Calculated properties

BaSrRu<sub>2</sub>O<sub>6</sub> (space group Imm2, #44), +2% biaxial strain parallel to (001), zero out-of-plane strain | DFT-r2SCAN | magnetic moment 0.40 μB/atom
Co<sub>3</sub>ZnCr<sub>2</sub>O<sub>8</sub> (space group C2, #5) | DFT-r2SCAN | magnetic moment 0.00 μB/atom
nickel (space group Fd-3m, #227) | PBE+rVV10L | magnetic moment 0.51 μB/atom [lab value: Ni (Fm-3m): saturation moment per atom = 0.6 μB (bulk value)]
SrFeB3O7 (space group Cmme) | PBE+U | magnetic moment 0.00 μB/atom
La<sub>3</sub>FeAl<sub>2</sub>O<sub>9</sub> (space group Cmmm, #65), biaxially strained by +1.5% in the (001) plane | DFT-PBEsol (remark: doubtful) | magnetic moment 0.27 μB/atom
Ti<sub>2</sub>MnFe (space group P4/mmm, #123), +2.25% biaxial strain parallel to (001), zero out-of-plane strain | DFT (LDA) | magnetic moment 0.14 μB/atom
MoPtS<sub>3</sub>Se (space group Pm, #6) | DFT (LDA) | magnetic moment 0.00 μB/atom
MnCoIr (space group Imma, #74) | DFT-r2SCAN (remark: not the ground state) | magnetic moment 2.08 μB/atom